When an In atom (bonded to 6 O; 3.79 Å from the defect) at an O vacancy (charge 0; the missing O was bonded to 1 In, 1 Ga and 1 Zn; nearest metals Zn at 2.2 Å, In at 2.2 Å, Ga at 2.6 Å, Zn at 3.2 Å and Zn at 3.3 Å) in amorphous InGaZnO4 with a low mass density of 5.53 g cm⁻³ is calculated with r2SCAN (remark: such values missed their lab check, which had only other elements; a learned potential made the glass; it may ionize in a larger cell; the sign means little, as η is near 1), the C_Q (e²qQ/h) of ¹¹⁵In is 229 MHz and the electric field gradient asymmetry parameter is 0.97.